Simulation summary

We ran r2SCAN on CaAg4PSb (space group R3m) (remark: doubtful: it includes the strain energy of another functional's geometry) and found that its formation energy is -0.28 eV per atom.
When In₂CaSi₂O₈ (space group P-3c1, trigonal) is calculated with PBE, the formation energy is -2.36 eV per atom.
We ran r2SCAN on ordered In₀.₅Sc₀.₅N (space group Cm, monoclinic) and found that its formation energy is -1.00 eV per atom.
When Pd₅MgP (space group P4/mmm, tetragonal) is calculated with PBEsol, the formation energy is -0.61 eV per atom.
When HfSiCSn (space group P3m1, trigonal) is calculated with rev-vdW-DF2, the formation energy is 0.29 eV per atom.
We ran rev-vdW-DF2 on ReMoW₂S₈ (space group Pmm2, orthorhombic) and found that its formation energy is -0.85 eV per atom.
When Ca₂PF (space group P-3m1, trigonal) is calculated with r2SCAN, the formation energy is -2.04 eV per atom.
When LiMg7 (space group P-6m2) is calculated with r2SCAN (remark: doubtful: it includes the strain energy of another functional's geometry), the formation energy is -0.01 eV per atom.
When Ga₂Cr₁₅Ca₂ (space group R-3m, rhombohedral) is calculated with PBE, the formation energy is 0.35 eV per atom.
When ordered Sn₀.₂Ge₀.₈S (space group R3m, rhombohedral) is calculated with PBEsol, the formation energy is -0.30 eV per atom.
When Al₂SrB₂O₇ (space group R32, rhombohedral) is calculated with SevenNet-l3i5 (machine-learned potential), the formation energy is -2.86 eV per atom.
When GaSc₅N₆ (space group P-6m2, hexagonal) is calculated with MACE-MPA-0+D3(BJ) (machine-learned potential), the formation energy is -1.69 eV per atom.
We ran PET-OMAD-S (machine-learned potential) on PbGa9 (space group C2) and found that its formation energy is 0.04 eV per atom.
When NiCoGeSi (space group Pm, monoclinic) is calculated with LAK (remark: doubtful: it includes the strain energy of another functional's geometry), the formation energy is -0.10 eV per atom.
We ran PET-OMAD-S (machine-learned potential) on LuN2 (space group Fm-3m) and found that its formation energy is 0.27 eV per atom.
When Nb₃Mg (space group Fm-3m, cubic) is calculated with r2SCAN (remark: doubtful: it includes the strain energy of another functional's geometry), the formation energy is 0.28 eV per atom.